Compound	Symmetry	Case	Method	Remark	Result
4H-carborundum	-	N(C)–Cl(C) pair, 4H polytype, charge +1, spin 1/2, on the hexagonal site of C and the hexagonal site of C, about C1 symmetry, nucleus: N with 3 Si at 1.75 to 1.78 Å, part of the defect, 5.06 Å from the atom with the most spin	hybrid DFT (HSE06)	-	¹⁴N Fermi contact hyperfine constant 0.26 MHz; nitrogen-14 anisotropic hyperfine parameter (A∥ − a)/2 0.06 MHz; ¹⁴N nuclear quadrupole coupling constant -2.17 MHz; quadrupolar asymmetry parameter ηQ 0.17; integrated spin magnetization in the atom's Voronoi volume 0.002 electrons
boron nitride	F-43m, #216	V(B)–Si(B) pair, charge -1, spin 1/2, about Cs symmetry, nucleus: N with 4 B at 1.56 to 1.59 Å, 2.43 Å from the atom with the most spin	r²SCAN on HSE06 geometries	in a test radical the isotropic part was over 25% off the all-electron value	¹⁴N Fermi contact hyperfine constant 9.38 MHz; nitrogen-14 anisotropic hyperfine parameter (A∥ − a)/2 2.79 MHz
alpha-gallium mononitride	-	Sc(Ga)–As(N) pair, charge +2, spin 1, about Cs symmetry, nucleus: N with 4 Ga at 1.91 to 1.97 Å, 3.24 Å from the atom with the most spin, mean of 2 alike	PBEsol on HSE06 geometries	-	¹⁴N Fermi contact hyperfine constant 2.37 MHz; nitrogen-14 anisotropic hyperfine parameter (A∥ − a)/2 2.13 MHz; ¹⁴N nuclear quadrupole coupling constant -0.38 MHz; integrated spin magnetization in the atom's Voronoi volume 0.088 electrons
wurtzite AlN	P63mc	Be on Al's site next to Zn on Al's site, charge -1, spin 1/2, about Cs symmetry, nucleus: N with 3 Al at 1.85 to 1.88 Å and 1 Zn at 1.98 Å, 3.36 Å from the atom with the most spin, mean of 2 alike	hybrid DFT (HSE06)	-	¹⁴N Fermi contact hyperfine constant 1.91 MHz; nitrogen-14 anisotropic hyperfine parameter (A∥ − a)/2 2.15 MHz; ¹⁴N nuclear quadrupole coupling constant 0.85 MHz; quadrupolar asymmetry parameter ηQ 0.43; integrated spin magnetization in the atom's Voronoi volume 0.038 electrons; Ns↑ − Ns↓ in the atom's PAW sphere 0.001 electrons
zinc-blende InP	F-43m	N on P's site next to interstitial H, charge 0, spin 1/2, about C3v symmetry, nucleus: N with 1 H at 1.03 Å and 3 In at 2.23 Å, part of the defect, 3.35 Å from the atom with the most spin	r²SCAN on HSE06 geometries	in a test radical the isotropic part was over 25% off the all-electron value	¹⁴N Fermi contact hyperfine constant 54.4 MHz; nitrogen-14 anisotropic hyperfine parameter (A∥ − a)/2 3.46 MHz
β-Si3N4	P63/m	Re on Si's site, charge +2, spin 1/2, about Cs symmetry, nucleus: N with 2 Si at 1.79 Å and 1 Re at 1.87 Å, 1.87 Å from the atom with the most spin	r²SCAN on HSE06 geometries	in a test radical the isotropic part was over 25% off the all-electron value	¹⁴N Fermi contact hyperfine constant 9.14 MHz; nitrogen-14 anisotropic hyperfine parameter (A∥ − a)/2 8.89 MHz
beta-gallium sesquioxide	-	N(O)–Cl(O) pair, charge +1, spin 1/2, on the O site with 3 Ga at a mean 1.91 Å and the O site with 3 Ga at a mean 1.87 Å, about C1 symmetry, nucleus: N with 3 Ga at 1.89 to 1.93 Å, part of the defect and with the most spin	r²SCAN on HSE06 geometries	in a test radical the isotropic part was over 25% off the all-electron value	¹⁴N Fermi contact hyperfine constant 62.1 MHz; nitrogen-14 anisotropic hyperfine parameter (A∥ − a)/2 41.2 MHz
Si2N2O	Cmc21	Sc on Si's site, charge 0, spin 1/2, about C1 symmetry, nucleus: N with 3 Si at 1.72 to 1.73 Å, 2.76 Å from the atom with the most spin	hybrid DFT (HSE06)	-	¹⁴N Fermi contact hyperfine constant 1.32 MHz; nitrogen-14 anisotropic hyperfine parameter (A∥ − a)/2 2.29 MHz; ¹⁴N nuclear quadrupole coupling constant -1.90 MHz; quadrupolar asymmetry parameter ηQ 0.11; integrated spin magnetization in the atom's Voronoi volume 0.039 electrons; Ns↑ − Ns↓ in the atom's PAW sphere 0.001 electrons
α-Al2O3	R-3c	N on O's site next to Zn on Al's site, charge 0, spin 1, about C1 symmetry, nucleus: N with 3 Al at 1.90 to 2.23 Å and 1 Zn at 2.28 Å, part of the defect and with the most spin	DD-PBE0 on HSE06 geometries	-	¹⁴N Fermi contact hyperfine constant 16.2 MHz; nitrogen-14 anisotropic hyperfine parameter (A∥ − a)/2 -20.3 MHz; ¹⁴N nuclear quadrupole coupling constant -6.38 MHz; integrated spin magnetization in the atom's Voronoi volume 1.593 electrons